Formula  Space group  Theory  Colour CIELAB (L*)  Colour CIELAB (a*)  Colour CIELAB (b*)  Colour CIELAB (C*)
Ni2Rh2GeSi  #26  r2SCAN  75  4  3  5
Ta2IrS6  C2/m  r2SCAN+rVV10  64  -2  1  3
HfWAl6  P4/mmm  r2SCAN  77  3  -6  6
YScPdCu  F-43m  r2SCAN  76  -1  26  26
YScIr2  #65  r2SCAN  77  7  26  27
CaPd6Sn4  P-6m2  r2SCAN  79  -2  3  4
BaNi2SbAs  #129  r2SCAN  65  11  4  12
Sc2Rh5B2Sb  P4/mbm  r2SCAN  75  -1  2  2
MoRhPt4  #12  r2SCAN  87  -1  1  1
Li5SnAs3  #15  r2SCAN  59  0.00  2  2
In3Sn  #139  r2SCAN  95  0.00  0.00  0.00
CaZn4Ge2  #10  r2SCAN  81  -1  -4  4
Y4RuIr  C2/c  r2SCAN  75  1  -2  2
Y3Ag2Zn2  C2/m  r2SCAN  76  3  2  3
LaMg5In7  #44  r2SCAN  89  0.00  -1  1
Sr3Zn2In2  #12  r2SCAN  81  3  9  10
MnCoGe  P-62m  r2SCAN  80  -3  0.00  3
LiCeGe2  #62  r2SCAN  74  0.00  -1  1
Y2NiGaGe5  Amm2  r2SCAN  78  0.00  1  1
Zn2Al  P-3m1  r2SCAN  92  2  -2  3
CaMg9Zn2  I41/amd  r2SCAN  92  0.00  -1  1
YRh4In3  #123  r2SCAN  77  2  2  3
CaLa4Sn15  #123  r2SCAN  88  0.00  3  3
Zr2O  #162  r2SCAN  76  -1  2  2
PdCu4Ga4  #139  r2SCAN  86  2  5  5
Ir3Te4Se2  #12  r2SCAN  74  -2  -3  3
Cu5Au4Zn  C2/m  r2SCAN  84  3  13  14
Zr2Pd4Pt  C2/m  r2SCAN  74  0.00  -2  2
CoNiPt  Imm2  r2SCAN  85  1  1  1
Hf2Cu2Zn15  #166  r2SCAN  78  1  1  2
Hf2Zr3In  #26  r2SCAN  80  0.00  2  2
Li2Mg2NiIrSn2  P-4m2  r2SCAN  69  4  8  9